Calculated properties

We ran r2SCAN+rVV10 on P42/nmc tetragonal ZrO2, La on 6.25% of cation sites, compensating O vacancies on 1.56% of O sites (in-plane cell vectors of the polar phase's (111) plane scaled by -3% biaxial strain, own orientation of lowest energy, one special quasi-random Zr30La2O63 cell) (remark: not checked against measurements; the tetragonal cell is distorted, and is tetragonal only on average) and found that its shortest edge of the pseudocubic cell is 5.142 Å, its middle edge of the pseudocubic cell is 5.151 Å and its longest edge of the pseudocubic cell is 5.328 Å.
We ran r2SCAN+rVV10 on tetragonal (P42/nmc) ZrO2 with Ga on 12.5% of the cation sites and Nb on 12.5% of the cation sites (stress-free, one quasi-random Zr24Ga4Nb4O64 cell) (remark: not checked against measurements; the tetragonal cell is distorted, and is tetragonal only on average) and found that its shortest edge of the pseudocubic cell is 5.033 Å, its middle edge of the pseudocubic cell is 5.039 Å and its longest edge of the pseudocubic cell is 5.260 Å.
When Ba:HfO2 in the non-polar Pbcn phase, with Ba on 3.12% of cation sites and compensating V_O on 1.56% of O sites (in-plane cell vectors of the polar phase's (001) plane scaled by -1% biaxial strain, own orientation of lowest energy, one special quasi-random Hf31BaO63 cell) is calculated with r2SCAN+rVV10 (remark: not checked against measurements), the shortest edge of the pseudocubic cell is 4.969 Å, the middle edge of the pseudocubic cell is 5.200 Å and the longest edge of the pseudocubic cell is 5.658 Å.
When W:HfO2, monoclinic P21/c, with W on 12.5% and compensating vacancies on 6.25% of the cation sites (zero stress, one Hf26W4O64 special quasirandom structure (SQS)) is calculated with r2SCAN+rVV10 (remark: not checked against measurements), the shortest edge of the pseudocubic cell is 5.084 Å, the middle edge of the pseudocubic cell is 5.148 Å and the longest edge of the pseudocubic cell is 5.267 Å.
We ran DFT-PBEsol on tetragonal (P42/nmc) HfO2 with Ca on 3.12% of the cation sites and compensating vacancies on 1.56% of the O sites (clamped to the polar phase's (111) plane at 0% biaxial strain, in its own lowest orientation, one quasi-random Hf31CaO63 cell) (remark: not checked against measurements; the tetragonal cell is distorted, and is tetragonal only on average) and found that its shortest edge of the pseudocubic cell is 5.063 Å, its middle edge of the pseudocubic cell is 5.079 Å and its longest edge of the pseudocubic cell is 5.159 Å.
When m-ZrO2 (space group P21/c) with substitutional Y at 12.5% and Ce at 6.25% of cation sites plus charge-compensating vacancies at 3.12% of O sites (zero stress, one Zr26Y4Ce2O62 special quasirandom structure (SQS)) is calculated with r2SCAN+rVV10, the shortest edge of the pseudocubic cell is 5.217 Å, the middle edge of the pseudocubic cell is 5.228 Å and the longest edge of the pseudocubic cell is 5.380 Å.
When orthorhombic Pca2₁ ZrO2 (ε_xx = ε_yy = +3% referred to the polar phase's (111) plane, this phase's own lowest-energy orientation) is calculated with DFT (LDA) (remark: not checked against measurements), the shortest edge of the pseudocubic cell is 5.077 Å, the middle edge of the pseudocubic cell is 5.079 Å and the longest edge of the pseudocubic cell is 5.281 Å.
We ran DFT-HSE06 on monoclinic (P21/c) ZrO2 with Y on 12.5% of the cation sites and F on 6.25% of the anion sites (stress-free, one quasi-random Zr28Y4O60F4 cell) (remark: not checked against measurements) and found that its shortest edge of the pseudocubic cell is 5.207 Å, its middle edge of the pseudocubic cell is 5.218 Å and its longest edge of the pseudocubic cell is 5.363 Å.
We ran DFT-r2SCAN on tetragonal (P42/nmc) ZrO2 with Ca on 6.25% of the cation sites and compensating vacancies on 3.12% of the O sites (clamped to the polar phase's (001) plane at -2% biaxial strain, in its own lowest orientation, one quasi-random Zr30Ca2O62 cell) (remark: not checked against measurements) and found that its shortest edge of the pseudocubic cell is 4.999 Å, its middle edge of the pseudocubic cell is 5.134 Å and its longest edge of the pseudocubic cell is 5.227 Å.
When tetragonal (P42/nmc) ZrO2 with Zn on 3.12% of the cation sites and W on 3.12% of the cation sites (stress-free, one quasi-random Zr30ZnWO64 cell) is calculated with DFT-r2SCAN (remark: not checked against measurements), the shortest edge of the pseudocubic cell is 5.091 Å, the middle edge of the pseudocubic cell is 5.093 Å and the longest edge of the pseudocubic cell is 5.256 Å.
We ran DFT (LDA) on N-substituted m-phase HfO2 (P21/c) with an anion-site N fraction of 3.12% and a compensating O-vacancy fraction of 1.56% (in-plane lattice fixed to that of the (111)-oriented polar phase under 0% biaxial strain, own lowest-energy orientation, Hf32O61N2 supercell) (remark: not checked against measurements; the monoclinic phase is strongly distorted) and found that its shortest edge of the pseudocubic cell is 5.018 Å, its middle edge of the pseudocubic cell is 5.120 Å and its longest edge of the pseudocubic cell is 5.323 Å.
We ran DFT (LDA) on silicon-doped tetragonal ZrO2 (P42/nmc) at 12.5% cation substitution, dopants stacked in consecutive adjacent cation planes normal to the polar structure's c axis (no applied stress or strain, modeled with a Zr28Si4O64 cell) (remark: not checked against measurements) and found that its shortest edge of the pseudocubic cell is 4.952 Å, its middle edge of the pseudocubic cell is 5.014 Å and its longest edge of the pseudocubic cell is 5.112 Å.
We ran DFT (LDA) on monoclinic P21/c ZrO2 doped with 6.25% Si on the cation sites (in-plane cell vectors of the polar phase's (001) plane scaled by -1% biaxial strain, own orientation of lowest energy, one special quasi-random Zr30Si2O64 cell) (remark: not checked against measurements; the monoclinic phase is strongly distorted) and found that its shortest edge of the pseudocubic cell is 4.954 Å, its middle edge of the pseudocubic cell is 5.184 Å and its longest edge of the pseudocubic cell is 5.350 Å.
When Si-doped t-ZrO2 (P42/nmc, 9.38% Si on cation sites) (zero stress, one Zr29Si3O64 special quasirandom structure (SQS)) is calculated with DFT-r2SCAN (remark: not checked against measurements), the shortest edge of the pseudocubic cell is 5.053 Å, the middle edge of the pseudocubic cell is 5.058 Å and the longest edge of the pseudocubic cell is 5.265 Å.
When defective monoclinic Hf0.5Zr0.5O2 (P21/c) containing non-charge-compensated O vacancies, 4.69% of O sites (zero stress, one Hf16Zr16O61 special quasirandom structure (SQS)) is calculated with DFT-PBEsol (remark: not checked against measurements), the shortest edge of the pseudocubic cell is 5.099 Å, the middle edge of the pseudocubic cell is 5.202 Å and the longest edge of the pseudocubic cell is 5.242 Å.
When tetragonal (P42/nmc) Hf0.5Zr0.5O2 co-doped with Al on 6.25% and Gd on 6.25% of the cation sites, with compensating vacancies on 3.12% of the O sites (zero stress, one Hf14Zr14Al2Gd2O62 special quasirandom structure (SQS)) is calculated with DFT-HSE06 (remark: not checked against measurements; the tetragonal cell is distorted, and is tetragonal only on average), the shortest edge of the pseudocubic cell is 5.100 Å, the middle edge of the pseudocubic cell is 5.104 Å and the longest edge of the pseudocubic cell is 5.162 Å.
When Sc,Ta co-doped antipolar orthorhombic Pbca Hf0.5Zr0.5O2 with 3.12% Sc and 3.12% Ta on the cation sites (zero stress, one Hf15Zr15ScTaO64 special quasirandom structure (SQS)) is calculated with DFT (LDA) (remark: not checked against measurements), the shortest edge of the pseudocubic cell is 4.961 Å, the middle edge of the pseudocubic cell is 5.011 Å and the longest edge of the pseudocubic cell is 5.187 Å.
We ran DFT (LDA) on P21/c-phase ZrO2 with 6.25% of the cation sites taken by Ga and 3.12% of the anion sites taken by F (zero stress, one Zr30Ga2O62F2 special quasirandom structure (SQS)) (remark: not checked against measurements) and found that its shortest edge of the pseudocubic cell is 5.086 Å, its middle edge of the pseudocubic cell is 5.148 Å and its longest edge of the pseudocubic cell is 5.264 Å.
When P21/c HfO2 doped with 25% Zr on cation sites, the dopants filling adjacent cation planes in turn perpendicular to the b axis of the polar phase (no applied stress or strain, modeled with a Hf24Zr8O64 cell) is calculated with DFT-HSE06, the shortest edge of the pseudocubic cell is 5.133 Å, the middle edge of the pseudocubic cell is 5.180 Å and the longest edge of the pseudocubic cell is 5.307 Å.
When monoclinic (P21/c) ZrO2 with La on 6.25% of the cation sites and Nb on 6.25% of the cation sites (clamped to the polar phase's (001) plane at 0% biaxial strain, in its own lowest orientation, one quasi-random Zr28La2Nb2O64 cell) is calculated with DFT (LDA) (remark: not checked against measurements), the shortest edge of the pseudocubic cell is 5.052 Å, the middle edge of the pseudocubic cell is 5.231 Å and the longest edge of the pseudocubic cell is 5.247 Å.
We ran DFT-r2SCAN on Hf0.5Zr0.5O2 + 3.12 at.% Ca (cation basis), orthorhombic Pbca, antipolar, with 1.56% of O sites empty to balance the dopant charge (in-plane cell vectors of the polar phase's (001) plane scaled by -1% biaxial strain, own orientation of lowest energy, one special quasi-random Zr16Hf15CaO63 cell) (remark: not checked against measurements) and found that its shortest edge of the pseudocubic cell is 5.005 Å, its middle edge of the pseudocubic cell is 5.125 Å and its longest edge of the pseudocubic cell is 5.216 Å.
When monoclinic (P21/c) HfO2 with Yb on 18.8% of the cation sites and compensating vacancies on 4.69% of the O sites (stress-free, one quasi-random Hf26Yb6O61 cell) is calculated with DFT (LDA) (remark: not checked against measurements), the shortest edge of the pseudocubic cell is 5.114 Å, the middle edge of the pseudocubic cell is 5.146 Å and the longest edge of the pseudocubic cell is 5.253 Å.
When polar o-Hf0.5Zr0.5O2 with 6.25% of the cations replaced by Ce (in-plane cell vectors of the polar phase's (001) plane scaled by +1% biaxial strain, own orientation of lowest energy, one special quasi-random Hf15Zr15Ce2O64 cell) is calculated with DFT (LDA) (remark: not checked against measurements), the shortest edge of the pseudocubic cell is 4.993 Å, the middle edge of the pseudocubic cell is 5.075 Å and the longest edge of the pseudocubic cell is 5.267 Å.
We ran DFT (LDA) on P42/nmc tetragonal ZrO2, Ba on 3.12% of cation sites, compensating O vacancies on 1.56% of O sites (in-plane cell vectors of the polar phase's (001) plane scaled by 0% biaxial strain, own orientation of lowest energy, one special quasi-random Zr31BaO63 cell) (remark: not checked against measurements) and found that its shortest edge of the pseudocubic cell is 5.017 Å, its middle edge of the pseudocubic cell is 5.051 Å and its longest edge of the pseudocubic cell is 5.232 Å.